According to PBEsol ΔSCF on r²SCAN+rVV10 geometries, a surface O atom (bonded to H and Al, and to Al of the adsorbate; donating 2 H bonds to O; 0.2 Å above the adsorbate-free surface's top heavy atom) beside the adsorbed product of the step O-SiMe3* + AlMe3 → O-AlMe2* + SiMe4 (earlier: SiMe3(NMe2) binds at O-H and loses NMe2 as HNMe2) on hydroxylated α-Al2O3(0001), with 15.3 bridging OH per nm² (coverage 0.73 per nm²) (remark: its lab check passed, but had no case like this; the product may have lower forms) has a BE(O 1s) relative to E_vac of the surface prior to adsorption (single-line experimental calibration) of 536.12 eV and an O 1s chemical shift referenced to the substrate's own O 1s line of 1.78 eV.

According to PBEsol ΔSCF on r²SCAN+rVV10 geometries, a surface O atom (bonded to H and Si; accepting an H bond from O, donating an H bond to O; 3.8 Å below the surface's top heavy atom) of amorphous SiO2 with 2.1 OSiMe3 and 2.1 OH per nm² (remark: its lab check passed, but had no case like this; one small patch, and a learned potential made the glass; the surface is metastable, as it has a lower form) has an O 1s CEBE (vs. vacuum, calibrated to one measured line) of 538.04 eV and an O 1s chemical shift referenced to the substrate's own O 1s line of 0.50 eV.